Calculations on the band of the twist of SiH2 bonded to Cl and Si (one mode per cell) at the reacting site after the step SiH3Cl(g) → SiH2Cl* + H* (at the two atoms of one dimer (bare Si and bare Si)) on adsorbate-free Si(001)-(2x1) (2.4 nm² cell) with PBEsol (remark: not checked against measurements; the product may have lower forms) yield an infrared intensity per cell for polarization perpendicular to the surface of 0.7 km/mol.

With rev-vdW-DF2, we obtain for the band of the bend of OH bonded to Si (the 2nd highest in wavenumber of 3 such; one mode per cell) at the reacting site after the step O-H* + Mo(NtBu)2(NMe2)2 → O-Mo(NtBu)2(NMe2)* + HNMe2 on α-cristobalite SiO₂(101) slab bearing 4.9 single silanols (≡Si-OH) per square nanometer of surface (1.6 nm² cell) (remark: not checked against measurements; the product may have lower forms) an infrared intensity per cell for polarization perpendicular to the surface of 0.2 km/mol.